Computed values

| crystal | system | theory | remark | adsorption energy E_ads before reaction (negative = exothermic) [eV] | reaction energy from separated reactants to product at the most favorable site found [eV] |
|---|---|---|---|---|---|
| non-crystalline SiO2 with free OH at an areal density of 1.4 nm⁻² | etch step (*O)2SiF2 + HF(g) → (*O)SiF3 + *OH (HF breaking the Si-O back bond, with a neighbouring group of the surface as the proton's relay; once the site has reacted with 1 HF), central Si with r(Si–F) = 1.58, 1.58 Å and r(Si–O) = 1.59, 1.60 Å before reaction, scissile bond 1.60 Å, A_cell = 1.45 nm² | HSE06-D3(BJ)//r²SCAN+rVV10 | not checked against measurements; one patch of a glass that a learned potential made; one site of one small amorphous model; the surface is metastable, as it has a lower form | -0.41 | -0.55 |